r²SCAN predicts that Zr2Mo2C3 (C2/m, no. 12) has a Fermi-surface variation of the superconducting energy gap Δ calculated with r2SCAN of 38 %, a coherence length ξ of the defect-free superconductor calculated with the r2SCAN functional of 211 nm, a defect-free London length λL with the r2SCAN functional of 60 nm, a λ⟨ω²⟩ (r2SCAN) of 834 meV² and a r2SCAN logarithmically averaged phonon energy ħω_log of 27.9 meV.
r²SCAN gives Nb3GaC (Cmcm, no. 63) a Fermi-surface variation of the superconducting energy gap Δ calculated with r2SCAN of 62 %, a coherence length ξ of the defect-free superconductor calculated with the r2SCAN functional of 193 nm, a defect-free London length λL with the r2SCAN functional of 73 nm, a λ⟨ω²⟩ (r2SCAN) of 441 meV² and a logarithmically averaged phonon energy ħω_log of 20.7 meV.